DFT results

Compound	System	Method	E_mix (reference: ZrSnSe4 and HfSnSe4 sheets of the same type) [meV per atom]
ordered Hf0.5Zr0.5SnSe4	2D sheet	DFT (PBE)	0.002